DFT results

PBE0-D3(BJ)//ωB97X-D3(BJ) run on gaseous Nb(NtBu)Cl, name: (tert-butylimido)chloroniobium (remark: not checked against measurements; a ground state's spin is unsure) finished: adiabatic electron affinity (AEA) = 1.44 eV, vertical detachment energy of the anion = 1.81 eV
r²SCAN-D4//ωB97X-D3(BJ) run on gaseous 2-C4F8, name: (E)-octafluoro-2-butene (remark: this method's mean absolute error is over its lab check's limit; the ion is twisted about the double bond) finished: adiabatic electron affinity (AEA) = 1.02 eV
ωB97M-V//ωB97X-D3(BJ) run on gaseous Ni(OAc), name: (acetato)nickel (remark: not checked against measurements; a ground state's spin is unsure) finished: adiabatic electron affinity (AEA) = 0.69 eV, vertical detachment energy of the anion = 1.19 eV
CCSD(T)//ωB97X-D3(BJ) run on gaseous GeH3(OiPr), name: isopropoxygermane (remark: not checked against measurements; the ion is at best metastable) finished: adiabatic electron affinity (AEA) = -0.70 eV, vertical detachment energy of the anion = 1.16 eV
PBE0-D3(BJ)//ωB97X-D3(BJ) run on gaseous SiF2Cl2, name: dichlorodifluorosilane (remark: this method's mean absolute error is over its lab check's limit) finished: adiabatic electron affinity (AEA) = 0.59 eV
ωB97M-V//ωB97X-D3(BJ) run on gaseous ZnH(OH), name: hydrido(hydroxo)zinc (remark: not checked against measurements; the ion is at best metastable) finished: adiabatic electron affinity (AEA) = -0.20 eV, vertical detachment energy of the anion = 0.50 eV
PBE0-D3(BJ)//ωB97X-D3(BJ) run on gaseous SeF5, name: selenium pentafluoride (remark: this method's mean absolute error is over its lab check's limit) finished: adiabatic electron affinity (AEA) = 5.05 eV
ωB97M-V//ωB97X-D3(BJ) run on gaseous SnMe3(SiH3), name: trimethyl(silyl)tin (remark: not checked against measurements; the ion is at best metastable) finished: adiabatic electron affinity (AEA) = -0.28 eV, vertical detachment energy of the anion = 0.96 eV
PBE0-D3(BJ)//ωB97X-D3(BJ) run on gaseous SiH2Et, name: ethyldihydridosilicon (remark: this method's mean absolute error is over its lab check's limit) finished: adiabatic electron affinity (AEA) = 1.10 eV
ωB97M-V//ωB97X-D3(BJ) run on gaseous SiH(NHtBu), name: (tert-butylamido)hydridosilicon (remark: not checked against measurements; more diffuse functions might bind the anion more; the ion is at best metastable) finished: adiabatic electron affinity (AEA) = -0.09 eV, vertical detachment energy of the anion = 0.09 eV
r²SCAN-D4//ωB97X-D3(BJ) run on gaseous Si(allyl)F3, name: (allyl)trifluorosilane (remark: not checked against measurements; the ion is at best metastable) finished: adiabatic electron affinity (AEA) = -0.53 eV, vertical detachment energy of the anion = 2.51 eV
PBE0-D3(BJ)//ωB97X-D3(BJ) run on gaseous SeO, name: selenium monoxide (remark: this method's mean absolute error is over its lab check's limit) finished: adiabatic electron affinity (AEA) = 1.40 eV
r²SCAN-D4//ωB97X-D3(BJ) run on gaseous AsCl2, name: arsenic dichloride (remark: not checked against measurements; a ground state's spin is unsure) finished: adiabatic electron affinity (AEA) = 1.61 eV, vertical detachment energy of the anion = 1.74 eV
ωB97M-V//ωB97X-D3(BJ) run on gaseous Co(NO)(NCMe), name: (acetonitrile)(nitrosyl)cobalt (remark: not checked against measurements; spin-contaminated) finished: adiabatic electron affinity (AEA) = 0.83 eV
ωB97M-V//ωB97X-D3(BJ) run on gaseous HfCp2(OH), name: bis(cyclopentadienyl)(hydroxo)hafnium (remark: not checked against measurements; more diffuse functions might bind the anion more; the ion is at best metastable) finished: adiabatic electron affinity (AEA) = -0.05 eV, vertical detachment energy of the anion = 0.07 eV
PBE0-D3(BJ)//ωB97X-D3(BJ) run on gaseous Zr(MeCp)(OMe), name: methoxo(methylcyclopentadienyl)zirconium (remark: not checked against measurements; a ground state's spin is unsure) finished: adiabatic electron affinity (AEA) = 0.29 eV, vertical detachment energy of the anion = 0.28 eV